Calculated properties

Formula	Symmetry	Method	Volume [A^3/atom]
RhGe4	P3121	GGA-PBEsol	17